Calculated properties

According to HSE06 (relaxed in HSE06), the O-site Cl dopant in a-InGaZnO$_{4}$ (3 K/ps quench) (parent site O, CN = 4: Zn (1.98 Å), In (2.15, 2.17, 2.19 Å)) (remark: a learned potential made the glass; not checked against measurements; one site in one model; includes a lasting rearrangement of the glass) has a transition level below conduction band (+1/-1) of -0.93 eV.